Ta at the Mo(110)/TiN(001) coincidence interface, Γ = 1/0.84 atoms/nm², 12:10 interface supercell, twisted by 26.2°, TiN lattice strained -1.9% and -4.1%
functional: DFT (PBEsol)
remark: the same calculation in r2SCAN missed its lab check; an idealized interface, with no sites tried inside the TiN; the fracture surfaces are metastable
Rice-Wang change in the work of separation per solute atom (negative if embrittling) (solute on the Mo fracture surface): 0.05 eV

the gas-phase ion-pair formation e⁻ + CuCp(PMe3) → CuCp⁻ + PMe3⁺ + e⁻
functional: r2SCAN-D4//ωB97X-D3(BJ)
remark: not checked against measurements; a structure keeps a stray imaginary mode
thermochemical threshold energy at 0 K: 9.10 eV

gaseous CoBr(CO), name: bromo(carbonyl)cobalt
functional: binary-encounter-Bethe (BEB) theory on Hartree-Fock orbitals with an ωB97M-V threshold
remark: not checked against measurements; Hartree-Fock's electronic state may differ from DFT's
electron-impact ionization rate coefficient (Maxwellian electrons, kT = 2 eV): 3.9e-16 m³/s
electron-impact ionization rate coefficient (Maxwellian electrons, kT = 3 eV): 2.7e-15 m³/s
electron-impact ionization rate coefficient (Maxwellian electrons, kT = 5 eV): 1.5e-14 m³/s
electron-impact ionization rate coefficient (Maxwellian electrons, kT = 10 eV): 7.1e-14 m³/s

c-Si, titanium interstitial (Ti_i), charge state +1, 3 unpaired electrons, free-carrier scattering neglected, defect concentration 1 × 10²⁰ cm⁻³
functional: PBEsol (partly with r2SCAN force constants) + T-matrix and Boltzmann transport
remark: the same calculation in r2SCAN missed its lab check on dopants that give free carriers; leaves out scattering by the defect's spin or reorientation
mean phonon-defect scattering rate from the force-constant change alone (1 THz): 0.023 ns⁻¹
mean phonon-defect scattering rate from the force-constant change alone (1.5 THz): 0.14 ns⁻¹
mean phonon-defect scattering rate from the force-constant change alone (2 THz): 0.54 ns⁻¹
mean phonon-defect scattering rate from the force-constant change alone (3 THz): 16 ns⁻¹
mean phonon-defect scattering rate from the force-constant change alone (4 THz): 87 ns⁻¹
mean phonon-defect scattering rate from the force-constant change alone (6 THz): 170 ns⁻¹